Simulation summary

DFT (PBEsol) run on Ca3MgPd2Ag (Cmcm) finished: ρ(300 K) for 8 nm × 8 nm wire = 22.8 μΩ cm
DFT (r2SCAN) run on hexagonal MoP, spin-orbit: if heavy finished: ρ(300 K) for 8 nm × 8 nm wire = 17.2 μΩ cm
DFT (PBEsol) run on Pd2Ag3Zn (P4/mmm, tetragonal) finished: ρ(300 K) for 8 nm × 8 nm wire = 17.3 μΩ cm
DFT (PBEsol) run on Nb4MoBe2Si (I4/mcm, tetragonal) finished: ρ(300 K) for 8 nm × 8 nm wire = 76.3 μΩ cm
DFT (PBEsol) run on CrB-type ScSi finished: ρ(300 K) for 8 nm × 8 nm wire = 13.2 μΩ cm
DFT (PBEsol) run on Sc3ZrN4 (Pm-3m, cubic) finished: ρ(300 K) for 8 nm × 8 nm wire = 23.5 μΩ cm
DFT (PBEsol) run on Ni3GaTe2 (P63/mmc, hexagonal) finished: ρ(300 K) for 8 nm × 8 nm wire = 26.9 μΩ cm
DFT (PBEsol) run on Sc3B4O (R-3m, rhombohedral) finished: ρ(300 K) for 8 nm × 8 nm wire = 31.6 μΩ cm